DFT results

Task: estimate the DFT-r2SCAN result for K3 O8 P2 Yb1 in C2/m, #12.
Answer: electron m* (∥ b) 27 mₑ

Q: What does r2SCAN+rVV10 give for Ge1 In1 La1 Se4 in P2₁, #4?
A: The electron m* (∥ b) is 0.42 mₑ, the electron effective mass at 2° from [10−1] is 0.50 mₑ and the electron effective mass at 16° from [101] is 1.1 mₑ.